Calculated properties

HSE06+D3 predicts that a sheet of Li2HfCl6 (R-3) (3 layers) has a mean distance to the nearest neighbour of 2.466 Å, a height between the outermost atoms of 14.71 Å and a mean spacing of the layers of 5.964 Å.
PBEsol gives a (001) film of CrAl12 (about 8 Å thick, with Ga for the outermost Al) a mean distance to the nearest neighbour of 2.622 Å, a height between the outermost atoms of 6.328 Å and a distance from a replaced site to the nearest atom of the rest of the film of 2.625 Å.
HSE06 gives the BaKSb (110) surface (F-43m, no. 216) (11.5 Å thin film) a mean distance to the nearest neighbour of 3.476 Å, a distance between the film's outermost nuclei of 9.268 Å and a shortest distance between two atoms of 3.410 Å.
r²SCAN gives the AsAuTe4 (010) surface (C2/m, no. 12) (6.3 Å thin film) a mean distance to the nearest neighbour of 2.723 Å, a distance between the film's outermost nuclei of 4.192 Å and a shortest distance between two atoms of 2.596 Å.
r²SCAN gives the LaMgPd4Sc2 (11-20) surface (R-3m, no. 166) (6.8 Å thin film) a mean distance to the nearest neighbour of 2.717 Å, a distance between the film's outermost nuclei of 4.788 Å and a shortest distance between two atoms of 2.641 Å.
r²SCAN predicts that the AuOP2Y2 (110) surface (C2/m, no. 12) (11.5 Å thin film) has a mean distance to the nearest neighbour of 2.266 Å, a distance between the film's outermost nuclei of 10.38 Å and a shortest distance between two atoms of 2.082 Å.
r²SCAN predicts that the (100) surface of Ti3Al (I4/mmm) (5.9 Å film) has a mean distance to the nearest neighbour of 2.741 Å, a distance between the film's outermost nuclei of 3.802 Å and a shortest distance between two atoms of 2.740 Å.
r²SCAN predicts that the MoNi2Si2 (100) surface (P4/mbm, no. 127) (16.8 Å thin film) has a mean distance to the nearest neighbour of 2.378 Å, a distance between the film's outermost nuclei of 15.54 Å and a shortest distance between two atoms of 2.255 Å.
r²SCAN gives the IrO4Sr (001) surface (C2/c, no. 15) (5.1 Å thin film) a mean distance to the nearest neighbour of 1.943 Å, a distance between the film's outermost nuclei of 4.499 Å and a shortest distance between two atoms of 1.778 Å.
r²SCAN gives the AlCTi2 (11-20) surface (R3m, no. 160) (7.6 Å thin film) a mean distance to the nearest neighbour of 2.208 Å, a distance between the film's outermost nuclei of 6.031 Å and a shortest distance between two atoms of 1.988 Å.
HSE06 predicts that the fluorite-type radium difluoride (110) surface (6.7 Å thin film) has a mean distance to the nearest neighbour of 2.687 Å, a distance between the film's outermost nuclei of 4.300 Å and a shortest distance between two atoms of 2.655 Å.
PBEsol gives a (010) slab of CsO3 (caesium ozonide) (P21/c, no. 14) (9.0 Å thin film) a mean distance to the nearest neighbour of 1.758 Å, a distance between the film's outermost nuclei of 7.089 Å and a shortest distance between two atoms of 1.317 Å.
r²SCAN gives the Cr5V3 (110) surface (P4/mmm, no. 123) (8.1 Å thin film) a mean distance to the nearest neighbour of 2.400 Å, a distance between the film's outermost nuclei of 6.059 Å and a shortest distance between two atoms of 2.342 Å.
r²SCAN predicts that the Rh2SnY (100) surface (I4/mmm, no. 139) (11.1 Å thin film) has a mean distance to the nearest neighbour of 2.771 Å, a distance between the film's outermost nuclei of 9.379 Å and a shortest distance between two atoms of 2.657 Å.
PBEsol predicts that a (100) slab of zircon-type praseodymium chromate(V) (10.8 Å thin film) has a mean distance to the nearest neighbour of 1.799 Å, a distance between the film's outermost nuclei of 9.729 Å and a shortest distance between two atoms of 1.652 Å.
PBEsol predicts that a (010) film of YPtAg (about 14 Å thick (on the ordered crystal's own axes), with Lu for the outermost Y) has a mean distance to the nearest neighbour of 2.769 Å, a height between the outermost atoms of 12.54 Å and a distance from a replaced site to the nearest atom of the rest of the film of 2.660 Å.
r²SCAN gives the AuPt3Zn2 (110) surface (P4/mmm, no. 123) (6.0 Å thin film) a mean distance to the nearest neighbour of 2.635 Å, a distance between the film's outermost nuclei of 4.229 Å and a shortest distance between two atoms of 2.545 Å.
r²SCAN predicts that the AgPdS4 (010) surface (P2/c, no. 13) (3.9 Å thin film) has a mean distance to the nearest neighbour of 2.155 Å, a distance between the film's outermost nuclei of 2.720 Å and a shortest distance between two atoms of 2.046 Å.
PBEsol predicts that the CCo4Fe2Ge2 (101) surface (I4/mmm, no. 139) (4.1 Å thin film) has a mean distance to the nearest neighbour of 1.994 Å, a distance between the film's outermost nuclei of 2.758 Å and a shortest distance between two atoms of 1.855 Å.
r²SCAN gives the (11-20) surface of CaLaPt4In2 (P-6m2) (11.5 Å film) a mean distance to the nearest neighbour of 2.786 Å, a distance between the film's outermost nuclei of 9.282 Å and a shortest distance between two atoms of 2.688 Å.
HSE06 gives the CuLaO3 (010) surface (Ama2, no. 40) (6.3 Å thin film) a mean distance to the nearest neighbour of 1.939 Å, a distance between the film's outermost nuclei of 4.195 Å and a shortest distance between two atoms of 1.788 Å.
r²SCAN predicts that the AgBiSn (11-20) surface (R-3m, no. 166) (9.0 Å thin film) has a mean distance to the nearest neighbour of 2.836 Å, a distance between the film's outermost nuclei of 7.145 Å and a shortest distance between two atoms of 2.695 Å.
PBEsol predicts that a (100) thin film of AsNbNi (approx. thickness 9 Å, Ge instead of the outermost As) has a mean distance to the nearest neighbour of 2.415 Å, a height between the outermost atoms of 8.982 Å and a distance from a replaced site to the nearest atom of the rest of the film of 2.274 Å.
PBEsol predicts that a (110) thin film of BAs (boron monoarsenide) (approx. thickness 12 Å, Sb instead of the outermost As) has a mean distance to the nearest neighbour of 2.057 Å, a height between the outermost atoms of 11.03 Å and a distance from a replaced site to the nearest atom of the rest of the film of 2.183 Å.